Calculated properties

Q: What does HSE06-D3(BJ)//r²SCAN+rVV10 give for the etch step (*O)2SiF2 + H(g) → (*O)SiF2• + *OH (H• breaking the Si-O back bond, from the O side; once the site has reacted with 1 HF) on amorphous SiO₂ slab terminated with OH at an areal density of 4.1 nm⁻² (1.45 nm² cell, site where one silicon atom initially has bonds of 1.57 and 1.58 Å to fluorine and 1.60 and 1.61 Å to oxygen and loses the 1.61 Å bond) (remark: one patch of a glass that a learned potential made; one site of one small amorphous model; the surface is metastable, as it has a lower form)?
A: The calculated thin-slab bandgap (before the etch step, surface states included) is 7.42 eV, the highest occupied level of the slab relative to the vacuum level before reaction is -8.96 eV, the energy of the lowest unoccupied state of the initial slab, referenced to vacuum is -1.54 eV, the calculated electronic band gap of the thin slab in the transition structure, with surface states included is 3.07 eV and the calculated bandgap of the thin slab with surface states in the adsorbed-product configuration is 3.38 eV.

Task: estimate the HSE06-D3(BJ)//r²SCAN+rVV10 result for the reaction SiH2Br2(g) → SiH2Br* + Br* (dissociative adsorption) at the two atoms of one dimer (bare Si and bare Si) on otherwise passivated Si(001)-(2×1):Cl surface (cell area 2.36 nm²) (remark: its k-points omit Γ, so the gap may be too wide).
Answer: calculated electronic gap of the thin slab model with its surface states prior to the reaction step 1.56 eV, highest occupied level of the slab relative to the vacuum level before the reaction -6.31 eV, E_LUMO of the slab vs. vacuum (before the step) -4.75 eV, calculated thin-slab band gap with surface states for the activated complex 1.99 eV and calculated post-reaction bandgap of the thin slab with surface states included and the products still adsorbed 2.29 eV

Task: estimate the HSE06-D3(BJ)//r²SCAN+rVV10 result for the etch step *AlF + *NH + HF(g) + H2O(g) → *AlF-F + *NH-H + H2O(g) (HF splitting its H-F bond over AlF and NH, with H2O as the proton's relay) on AlN(10-10), with one F on each top Al and one H on each top N (0.93 nm² cell).
Answer: calculated thin-slab bandgap (before the etch step, surface states included) 6.05 eV, highest occupied level of the slab relative to the vacuum level before reaction -9.18 eV, energy of the lowest unoccupied state of the initial slab, referenced to vacuum -3.14 eV, calculated thin-slab band gap including surface states after the reaction step and removal of any gaseous product 6.04 eV, vacuum-referenced energy of the slab's highest occupied state after reaction and desorption of any volatile product -9.42 eV and lowest unoccupied orbital energy ε_LUMO of the slab relative to E_vac (post-step, any volatile product removed) -3.38 eV

Task: estimate the HSE06-D3(BJ)//r²SCAN+rVV10 result for the etch step (*N)SiF3 + FNO(g) → *N(NO) + SiF4(g) (FNO breaking the last Si-N back bond; once the site has reacted with 2 HF) on amorphous Si3N4 with 4.3 F and 4.3 NH per nm² (at the Si that starts bonded to F at 1.57, F at 1.58, F at 1.58 and N at 1.67 Å, whose 1.67 Å bond breaks, 1.16 nm² cell) (remark: one patch of a glass that a learned potential made; one site of one small amorphous model; the surface is metastable, as it has a lower form).
Answer: calculated thin-slab bandgap (before the etch step, surface states included) 5.08 eV, highest occupied level of the slab relative to the vacuum level before reaction -6.86 eV and energy of the lowest unoccupied state of the initial slab, referenced to vacuum -1.79 eV

Q: What does HSE06-D3(BJ)//r²SCAN+rVV10 give for the etch step (*Ge)2(*GeH)Ge(OH) + HCl(g) → (*Ge)2(*GeH)GeCl + H2O(g) (HCl replacing OH) on (100) face of germanium in the 2×1 reconstruction, with each dimer passivated by one OH and one H and OH confined to one side of the row (at the Ge that starts bonded to O at 1.80, Ge at 2.44, Ge at 2.45 and Ge at 2.52 Å, whose 1.80 Å bond breaks, 1.28 nm² cell) (remark: its k-points omit Γ, so the gap may be too wide)?
A: The calculated thin-slab bandgap (before the etch step, surface states included) is 1.77 eV, the highest occupied level of the slab relative to the vacuum level before reaction is -5.31 eV, the energy of the lowest unoccupied state of the initial slab, referenced to vacuum is -3.54 eV, the calculated thin-slab band gap including surface states after the reaction step and removal of any gaseous product is 1.76 eV, the vacuum-referenced energy of the slab's highest occupied state after reaction and desorption of any volatile product is -5.59 eV and the lowest unoccupied orbital energy ε_LUMO of the slab relative to E_vac (post-step, any volatile product removed) is -3.84 eV.

Task: estimate the r²SCAN+rVV10 result for the etch step (*Si)3CH + HF(g) → (*Si)2CH2 + *SiF (HF breaking the C-Si back bond) on 4H-SiC(0001̄) slab whose top-layer C atoms are each capped with a single H (cell area 0.98 nm²) (remark: on the hexagonally stacked one of this polytype's two terraces).
Answer: calculated thin-slab bandgap (before the etch step, surface states included) 2.93 eV

Task: estimate the HSE06-D3(BJ)//r²SCAN+rVV10 result for the etch step (*Ge)SiCl3 + *Ge-Cl → *Ge-*Ge + SiCl4(g), where the two that stay were already bonded before the step (SiCl4 leaving, with a neighbour's Cl; once the site has reacted with 2 HCl) on Cl-covered Si₀.₅Ge₀.₅(100) surface (2×1, 1 Cl on each dimer atom) (scission of the 2.43 Å bond at the Si with starting bonds Si-Cl 2.03, 2.03, 2.04 Å and Si-Ge 2.43 Å, in-plane cell area 1.22 nm²) (remark: includes the strain of a crowded layer; its k-points omit Γ, so the gap may be too wide; may include the relief of strain in an etched pit; one random arrangement of the alloy).
Answer: calculated thin-slab band gap including surface states after the reaction step and removal of any gaseous product 1.16 eV, vacuum-referenced energy of the slab's highest occupied state after reaction and desorption of any volatile product -6.06 eV and lowest unoccupied orbital energy ε_LUMO of the slab relative to E_vac (post-step, any volatile product removed) -4.90 eV

Q: What does HSE06-D3(BJ)//r²SCAN+rVV10 give for a neutral Al atom on Si's site in H-covered Si(110) (1.25 nm² cell) (remark: its k-points omit Γ, so the gap may be too wide)?
A: The calculated gap of the thin slab with its surface states (with Al in the top atomic layer, without that site's H) is 1.86 eV, the highest occupied level of the slab (with Al in the top atomic layer, without that site's H, relative to vacuum) is -5.16 eV and the lowest unoccupied level of the slab (with Al in the top atomic layer, without that site's H, relative to vacuum) is -3.30 eV.

Task: estimate the HSE06-D3(BJ)//r²SCAN+rVV10 result for the etch step HCl(g) → Cl (on 1 Mg) + H (on 1 O) (HCl splitting its H-Cl bond, starting over Mg and O) on bare MgO(100) (1.41 nm² cell).
Answer: calculated thin-slab bandgap (before the etch step, surface states included) 4.86 eV, highest occupied level of the slab relative to the vacuum level before reaction -6.12 eV, energy of the lowest unoccupied state of the initial slab, referenced to vacuum -1.26 eV and calculated bandgap of the thin slab with surface states in the adsorbed-product configuration 4.90 eV

Q: What does HSE06-D3(BJ)//r²SCAN+rVV10 give for a neutral As atom on Si's site in H-terminated 4H-SiC(0001) (cell area 0.98 nm²) (remark: a state is metallic, and so sensitive to the k-mesh; its electronic state is in doubt; its k-points omit Γ, so the gap may be too wide)?
A: The calculated gap of the thin slab with its surface states (with As in the top atomic layer) is 0.00 eV, the calculated gap of the thin slab with its surface states (with As in the third atomic layer) is 0.00 eV and the calculated gap of the thin slab with its surface states (with As in the fifth atomic layer) is 0.00 eV.

Task: estimate the r²SCAN+rVV10 result for the etch step HCl(g) → Cl (on 1 Al) + H (on 1 O) (HCl splitting its H-Cl bond, starting over Al and O) on a-Al₂O₃ with 7.2 F atoms/nm² (cell area 1.11 nm²) (remark: one patch of a glass that a learned potential made; the surface is metastable, as it has a lower form).
Answer: calculated thin-slab bandgap (before the etch step, surface states included) 4.48 eV and calculated electronic band gap of the thin slab in the transition structure, with surface states included 4.52 eV